## InGaAsSb (space group R3m)
HISS results
density of states within about 0.2 eV of the Fermi level: 0.021 states/eV per atom

## Sr2IrCoSi2 (space group P-4m2)
HSE06 hybrid DFT results
density of states within about 0.2 eV of the Fermi level: 0.403 states/eV per atom

## Zn4SnSb (space group P4/mmm)
DFT-LDA results
remark: doubtful
density of states within about 0.2 eV of the Fermi level: 0.273 states/eV per atom

## Y2AgSn (space group P4/mmm)
GAM results
remark: doubtful: it relaxed to a cell whose proportions differ from the given one's by over 8%
density of states within about 0.2 eV of the Fermi level: 0.873 states/eV per atom
mean Fermi velocity: 3.009 10⁵ m/s
Drude plasma energy (mean over directions): 3.346 eV
Drude plasma energy (in the basal plane): 3.491 eV
Drude plasma energy (along c): 3.036 eV
resistivity times mean free path, ρλ (mean over directions): 18.08 10⁻¹⁶ Ω m²